DFT results

Q: What does hybrid DFT (HSE06) give for CNPZn [Fdd2]?
A: The mean nearest-neighbour (NN) separation for phosphorus is 1.666 Å.